Computed values

We ran r2SCAN on tetragonal Ti$_2$NiZn$_5$(100) [I4/mmm, tetragonal] (film 9.6 angstroms in thickness) and found that its magnetic moment per atom is 0.28 μB per atom.
We ran r2SCAN on Mn substituting for Ti in TiPo [P63/mmc] (1 in 18) (remark: doubtful: the cell isn't fully relaxed) and found that its substitution energy E$_{sub}$ is -5.06 eV.
When tetragonal PdCuGa(100) [I4mm, tetragonal] (film 7.7 angstroms in thickness) is calculated with LDA, the electronic density of states near the Fermi level (within about 0.2 eV) is 0.512 states/eV per atom.
When rhombohedral Rb$_4$SeTe [R$\bar{3}$m, rhombohedral] is calculated with N12-SX, the computed band-gap energy is 2.53 eV.